DFT results

scission of the Si–Si bond in the Si native oxide model cluster SiH(OSiH3)(SiH3)-SiH3 by aqueous NH2O⁻, 3 further explicit waters, etchant at 1 mol/L, associative path by r2SCAN-D4/SMD//B3LYP-D4 (remark: this method missed its lab check; the change with temperature is unreliable) → log10 of the reaction rate per bond in 1/s from the Eyring equation at 80 °C with 1 M etchant 4.9
In(OH)2(H2O)-AsH2 + Br2 reaction in water (In–As bond oxidation, cluster model of InAs), 3 further explicit waters, etchant at 1 mol/L, multistep oxidation by ωB97M-V/C-PCM//B3LYP-D4 (remark: this method missed its lab check; the change with temperature is unreliable; rough, as its top isn't a saddle; the metal has fewer neighbors than in many solids, so may react far more easily than its film; the metal may hold too few waters; ωB97M-V's barriers on metals are below measured ones) → log10 of the reaction rate per bond in 1/s from the Eyring equation at 80 °C with 1 M etchant 12.6
oxidation of GeH(GeH3)(SiH3)-GeH3 (a cluster analogue of SiGe) at its Ge-Ge linkage by H2O2 in aqueous media, 3 further explicit waters, etchant at 1 mol/L, one-step oxidation by LC-ωPBE-D3(BJ)/SMD//B3LYP-D4 (remark: this method missed its lab check; ωB97M-V's barriers for Ge and SiGe are far above those from measured etch rates) → log10 of the reaction rate per bond in 1/s from the Eyring equation at 25 °C with 1 M etchant -21.8
F⁻ attack on a Ga(OH)F(H2O)-NHGa(OH)2(H2O) cluster representing GaN with Ga–N bond rupture in aqueous medium, 3 further explicit waters, etchant at 1 mol/L, a path on which the metal first binds the new group by LC-ωPBE-D3(BJ)/SMD//B3LYP-D4 (remark: this method missed its lab check; the change with temperature is unreliable; the metal has fewer neighbors than in many solids, so may react far more easily than its film; the metal may hold too few waters; ωB97M-V's barriers on metals are below measured ones; forms with a further bridge, which can be much lower, were left out) → log10 of the reaction rate per bond in 1/s from the Eyring equation at 80 °C with 1 M etchant 2.5
attack of HF(aq) that breaks the Si–N bond of SiF3-NHSiF3 (a cluster representing silicon nitride), 3 further explicit waters, etchant at 1 mol/L, associative path by r2SCAN-D4/SMD//B3LYP-D4 (remark: this method missed its lab check; the change with temperature is unreliable; ωB97M-V's Si-N barriers are far below those from measured etch rates) → log10 of the reaction rate per bond in 1/s from the Eyring equation at 80 °C with 1 M etchant 8.3
aqueous oxidation of the Si-Ge bond of Si(OH)2-Ge on an edge of a ten-atom cage cut from silicon and capped with H, as on a (100) face, with Si elsewhere (a cluster model of SiGe) by HO2⁻, 3 further explicit waters, etchant at 1 mol/L, multistep oxidation by r2SCAN-D4/SMD//B3LYP-D4 (remark: this method missed its lab check; the change with temperature is unreliable; ωB97M-V's barriers for Ge and SiGe are far above those from measured etch rates) → log10 of the reaction rate per bond in 1/s from the Eyring equation at 80 °C with 1 M etchant 6.5
aqueous-phase oxidation of Si(OH)F-Si at its Si-Si bond (edge site, H-passivated Si10 cluster, (100) model) by H2O2 with HCl, 3 further explicit waters, etchant at 1 mol/L, its parts already together, multistep oxidation by PBE0-D3(BJ)/SMD//B3LYP-D4 (remark: this method missed its lab check; the change with temperature is unreliable) → decadic logarithm of the Eyring–Polanyi rate per bond in s⁻¹ at 80 °C with the pre-formed etchant complex at 1 mol dm⁻³ 1.8
F⁻ attack on a GeH2(SiH3)-SiH3 cluster representing SiGe with Ge–Si bond rupture in aqueous medium, 2 further explicit waters, etchant at 1 mol/L, direct path with no adduct by ωB97M-V/C-PCM//B3LYP-D4 (remark: this method missed its lab check; the change with temperature is unreliable; ωB97M-V's barriers for Ge and SiGe are far above those from measured etch rates) → log10 of the reaction rate per bond in 1/s from the Eyring equation at 80 °C with 1 M etchant -10.7
aqueous Si–Si oxidation with ClO⁻ as the oxidant at the SiHF-Si edge unit of a Si(100) cluster model (ten-atom Si cage, dangling bonds saturated with hydrogen), 3 further explicit waters, etchant at 1 mol/L, multistep oxidation by LC-ωPBE-D3(BJ)/SMD//B3LYP-D4 (remark: this method missed its lab check; the change with temperature is unreliable; only the oxidant's O transfer was searched, and its Cl transfer may be much faster) → log10 of the reaction rate per bond in 1/s from the Eyring equation at 80 °C with 1 M etchant 4.3
aqueous cleavage of the Ga-O bond of Ga(OH)2(H2O)-OSn(OH)3 (a cluster model of an oxide of In, Ga, Zn or Sn, such as IGZO or ITO) by H2O2 (keeping its O-O bond), 3 further explicit waters, etchant at 1 mol/L, a path on which the metal first binds the new group by r2SCAN-D4/SMD//B3LYP-D4 (remark: this method missed its lab check; the change with temperature is unreliable; the metal has fewer neighbors than in many solids, so may react far more easily than its film; the metal may hold too few waters; ωB97M-V's barriers on metals are below measured ones; forms with a further bridge, which can be much lower, were left out) → log10 of the reaction rate per bond in 1/s from the Eyring equation at 80 °C with 1 M etchant 6.7
Sn–N bond breaking by HF2⁻(aq) in the Sn(OH)3-NHSn(OH)3 cluster model of an oxidized Sn nitride surface, 3 further explicit waters, etchant at 1 mol/L, a path on which the metal first binds the new group by PBE0-D3(BJ)/SMD//B3LYP-D4 (remark: this method missed its lab check; the change with temperature is unreliable; the metal has fewer neighbors than in many solids, so may react far more easily than its film; the metal may hold too few waters; ωB97M-V's barriers on metals are below measured ones; forms with a further bridge, which can be much lower, were left out) → log10 of the reaction rate per bond in 1/s from the Eyring equation at 80 °C with 1 M etchant 2.4